DFT results

formula & space group & system & theory & remark & energy per atom referenced to the Pmm2 atomic arrangement [meV atom⁻¹] \\
\hline
ordered Mg$_{0.5}$Hg$_{0.25}$Zn$_{0.25}$Se$_{0.25}$Te$_{0.75}$ & Pm, monoclinic & - & vdW-DF-C09 & doubtful: it includes the strain energy of another functional's geometry & -20.43 \\
AlGaS$_{2}$Te & Cc, monoclinic & - & DFT (PBEsol) & - & 0.198 \\
CoRuNi2 & Pmm2 & P4mm order & BEEF-vdW & doubtful: it includes the strain energy of another functional's geometry & 7.151 \\
ordered HgGeSe$_{0.5}$S$_{0.5}$ & P2$_{1}$/m, monoclinic & - & DFT (PBEsol) & - & -3.789 \\
ScCoBC & Pmc2$_{1}$, orthorhombic & - & HSE06 hybrid DFT & doubtful: it includes the strain energy of another functional's geometry & -42.20 \\
Cd4SSeTe2 & Fmm2 & - & PET-OMat-S (machine-learned potential) & - & -0.837 \\
Hf2CN & P4/mmm & - & revTPSS & doubtful: it includes the strain energy of another functional's geometry & -1.169 \\
In4P2BiSb & Pm & Pm order with 50% unlike pairs & r2SCAN meta-GGA & - & 0.565 \\